When FeGaAl (I4mm, no. 107) is calculated with PBEsol+DMFT, the largest lasting moment of a d shell in the paramagnet is 0.203 μB, the largest instantaneous moment of a d shell is 1.647 μB and the mass enhancement of the quasiparticles is 1.468.

We ran PBEsol+DMFT on BaVS₃ (barium vanadium trisulfide) (Pm3̄m, no. 221) and found that its largest lasting moment of a d shell in the paramagnet is 0.559 μB, its largest instantaneous moment of a d shell is 1.864 μB and its mass enhancement of the quasiparticles is 1.503.

When VSnS₄ (I4̄, no. 82) is calculated with PBEsol+DMFT, the largest lasting moment of a d shell in the paramagnet is 0.644 μB, the largest instantaneous moment of a d shell is 1.818 μB and the mass enhancement of the quasiparticles is 1.767.

When MnCo₂Al₂Ga₂ (F222, no. 22) is calculated with PBEsol+DMFT, the largest lasting moment of a d shell in the paramagnet is 1.590 μB, the largest instantaneous moment of a d shell is 2.373 μB and the mass enhancement of the quasiparticles is 2.814.

We ran PBEsol+DMFT on Sc₂V₃Cu (R3̄m, no. 166) and found that its largest lasting moment of a d shell in the paramagnet is 0.450 μB, its largest instantaneous moment of a d shell is 2.017 μB and its mass enhancement of the quasiparticles is 1.317.

We ran PBEsol+DMFT on B2 NiMn (+1% biaxial strain in the (001) plane, other dimensions held) and found that its largest lasting moment of a d shell in the paramagnet is 3.570 μB and its largest instantaneous moment of a d shell is 3.715 μB.

When TiCoCu (I4mm, no. 107) (at 2.5 GPa) is calculated with PBEsol+DMFT, the largest lasting moment of a d shell in the paramagnet is 0.430 μB, the largest instantaneous moment of a d shell is 1.622 μB and the mass enhancement of the quasiparticles is 1.556.

When SrCo₂SiGe (I4mm, no. 107) is calculated with PBEsol+DMFT, the largest lasting moment of a d shell in the paramagnet is 0.107 μB, the largest instantaneous moment of a d shell is 1.373 μB and the mass enhancement of the quasiparticles is 1.240.

We ran PBEsol+DMFT on Mn₃Ir (I4/mmm, no. 139) and found that its largest lasting moment of a d shell in the paramagnet is 1.005 μB, its largest instantaneous moment of a d shell is 2.287 μB and its mass enhancement of the quasiparticles is 2.249.

We ran PBEsol+DMFT on rhombohedral BiFeO3 (R3c) (+5.4% shear strain between [1-100] and [11-20]) and found that its largest lasting moment of a d shell in the paramagnet is 4.685 μB and its largest instantaneous moment of a d shell is 4.714 μB.

When CaTiMnP₂ (I4̄m2, no. 119) is calculated with PBEsol+DMFT, the largest lasting moment of a d shell in the paramagnet is 1.556 μB, the largest instantaneous moment of a d shell is 2.438 μB and the mass enhancement of the quasiparticles is 2.546.

When Mn₂MoSeTe₅ (Cm, no. 8) is calculated with PBEsol+DMFT, the largest lasting moment of a d shell in the paramagnet is 3.091 μB and the largest instantaneous moment of a d shell is 3.356 μB.

When Ta₃Co₄Ag (P3m1, no. 156) is calculated with PBEsol+DMFT, the largest lasting moment of a d shell in the paramagnet is 1.153 μB, the largest instantaneous moment of a d shell is 1.732 μB and the mass enhancement of the quasiparticles is 2.142.

When CrAu₅ (C2/m, no. 12) is calculated with PBEsol+DMFT, the largest lasting moment of a d shell in the paramagnet is 4.421 μB and the largest instantaneous moment of a d shell is 4.491 μB.

When Zr₂CoSi₂ (Immm, no. 71) is calculated with PBEsol+DMFT, the largest lasting moment of a d shell in the paramagnet is 0.166 μB, the largest instantaneous moment of a d shell is 1.411 μB and the mass enhancement of the quasiparticles is 1.170.

When Ba₄HfSn₂RuO₁₂ (R3̄m, no. 166) is calculated with PBEsol+DMFT, the largest lasting moment of a d shell in the paramagnet is 1.700 μB and the largest instantaneous moment of a d shell is 2.051 μB.

When MgCdCo₂Te₄ (I4̄m2, no. 119) is calculated with PBEsol+DMFT, the largest lasting moment of a d shell in the paramagnet is 1.319 μB, the largest instantaneous moment of a d shell is 1.715 μB and the mass enhancement of the quasiparticles is 3.588.

When TiFe5B2 (Immm) (on the lattice of HfFe5B2) is calculated with PBEsol+DMFT, the largest lasting moment of a d shell in the paramagnet is 1.527 μB and the largest instantaneous moment of a d shell is 2.195 μB.

We ran PBEsol+DMFT on La3Ni2C6 (I4/mmm) and found that its largest lasting moment of a d shell in the paramagnet is 0.039 μB, its largest instantaneous moment of a d shell is 0.917 μB and its mass enhancement of the quasiparticles is 1.021.

We ran PBEsol+DMFT on cubic perovskite BaMoO₃ and found that its largest lasting moment of a d shell in the paramagnet is 0.448 μB, its largest instantaneous moment of a d shell is 1.775 μB and its mass enhancement of the quasiparticles is 1.487.

We ran PBEsol+DMFT on B19 VPt and found that its largest lasting moment of a d shell in the paramagnet is 0.498 μB, its largest instantaneous moment of a d shell is 1.976 μB and its mass enhancement of the quasiparticles is 1.497.

We ran PBEsol+DMFT on CrPt₄RhP (P4/mmm, no. 123) and found that its largest lasting moment of a d shell in the paramagnet is 3.240 μB and its largest instantaneous moment of a d shell is 3.554 μB.

When V₂PSe₂ (R3̄m, no. 166) (on the lattice of Ti2PSe2) is calculated with PBEsol+DMFT, the largest lasting moment of a d shell in the paramagnet is 0.587 μB, the largest instantaneous moment of a d shell is 1.953 μB and the mass enhancement of the quasiparticles is 1.567.

We ran PBEsol+DMFT on FeRu₂ (P2₁/m, no. 11) and found that its largest lasting moment of a d shell in the paramagnet is 0.996 μB, its largest instantaneous moment of a d shell is 2.097 μB and its mass enhancement of the quasiparticles is 1.834.

When Rh₅Co (P3̄m1, no. 164) is calculated with PBEsol+DMFT, the largest lasting moment of a d shell in the paramagnet is 0.958 μB, the largest instantaneous moment of a d shell is 1.747 μB and the mass enhancement of the quasiparticles is 1.621.

We ran PBEsol+DMFT on Y2Cr3Al (R-3m) and found that its largest lasting moment of a d shell in the paramagnet is 1.206 μB, its largest instantaneous moment of a d shell is 2.440 μB and its mass enhancement of the quasiparticles is 1.882.

We ran PBEsol+DMFT on Ni₅Co₂SiGe₃ (P3m1, no. 156) (+3.6% shear strain between [1-100] and [11-20]) and found that its largest lasting moment of a d shell in the paramagnet is 0.256 μB, its largest instantaneous moment of a d shell is 1.426 μB and its mass enhancement of the quasiparticles is 1.406.

We ran PBEsol+DMFT on TiPt3Al5 (Imm2) and found that its largest lasting moment of a d shell in the paramagnet is 0.213 μB, its largest instantaneous moment of a d shell is 1.586 μB and its mass enhancement of the quasiparticles is 1.085.

We ran PBEsol+DMFT on Co₅B₂ (C2/c, no. 15) and found that its largest lasting moment of a d shell in the paramagnet is 0.514 μB, its largest instantaneous moment of a d shell is 1.517 μB and its mass enhancement of the quasiparticles is 1.802.

We ran PBEsol+DMFT on MnNi₃Co (I4mm, no. 107) and found that its largest lasting moment of a d shell in the paramagnet is 3.586 μB and its largest instantaneous moment of a d shell is 3.734 μB.

When TcPt₃O₆ (Cmmm, no. 65) (+1.5% biaxial strain in the (010) plane) is calculated with PBEsol+DMFT, the largest lasting moment of a d shell in the paramagnet is 0.051 μB, the largest instantaneous moment of a d shell is 1.123 μB and the mass enhancement of the quasiparticles is 1.016.

We ran PBEsol+DMFT on MnAu9Cu2 (P4/mmm) (at 15 GPa) and found that its largest lasting moment of a d shell in the paramagnet is 3.953 μB and its largest instantaneous moment of a d shell is 4.033 μB.